Simulation summary

GAM predicts that a Ge-on-As substitution in SC16 GaAs (1 in 16) (remark: doubtful: it includes the strain energy of another functional's geometry) has a substitution energy of 1.01 eV.
HSEsol gives Hf₄GeC₂P(112̄0) surface [P6̄m2] (8.3 Å film) a density of states within about 0.2 eV of the Fermi level of 0.245 states/eV per atom.
r2SCAN+SOC gives Sc₃BiTe₂(001) surface [Immm] (12.4 Å film) a work function of 3.20 eV.
mBEEF predicts that Ag₃Cu₄(112̄0) surface [R3̄m] (6.8 Å film) (remark: doubtful: the k-mesh, or the interpolation on it, may be too coarse) has a work function of 4.25 eV.
r²SCAN predicts that Mg5MnS6 [C2/m] has a lattice constant a of 6.372 Å, a lattice constant b of 11.04 Å and a lattice constant c of 6.371 Å.
PBEsol gives a neutral Zr monovacancy in Hf₃ZrN₄ [R3m] (32-atom cell) a density of states within about 0.4 eV of the Fermi level of 0.328 states/eV per atom.
OFR2 gives a neutral O vacancy (3-fold site) in Al3PO7 [R3m] (33-atom cell) a calculated widest gap near the Fermi level of 3.972 eV and a calculated gap between filled and empty levels of 3.972 eV.
r2SCAN+SOC predicts that CaCr₂O₆ [C2/m] has a largest spin moment on one atom of 1.079 μB and a largest orbital moment on one atom, in size of 0.014 μB.
PET-OMat-S (machine-learned potential) predicts that Mg₅CdGa₂ [Amm2] has a volume of 20.9 Å³ per atom.
HSE06 predicts that YScCu(110) surface [I4mm] (11.7 Å film) has a density of states within about 0.2 eV of the Fermi level of 0.866 states/eV per atom.
r2SCAN+rVV10 predicts that RbSb(001) surface [P2₁2₁2₁] (19.1 Å film) has a calculated smallest direct gap of 0.935 eV. As measured, bulk RbSb (P212121) has a band gap of 0.88 eV.
vdW-DF-cx predicts that K₂TeBr₄I₂ [C2/m] has a mean electron mass of 0.71 electron masses.
r²SCAN gives a Bi-on-Ir substitution in IrAl₃ [P6₃/mmc] (25% Bi) a density of states within about 0.4 eV of the Fermi level of 0.229 states/eV per atom.
r²SCAN predicts that Ta₂Mn₃Au [P6₃/mmc] has a density of states within about 0.4 eV of the Fermi level of 0.838 states/eV per atom.
HSE06 predicts that SrLa₂Rh₉ [R3̄m] has a density of states within about 0.4 eV of the Fermi level of 0.666 states/eV per atom.
HSE06 predicts that CrCo₄(110) surface [I4/m] (3.9 Å film) has a density of states within about 0.2 eV of the Fermi level of 0.176 states/eV per atom, a spin polarisation near the Fermi level of -24.47 % and a largest spin moment on one atom of 2.099 μB.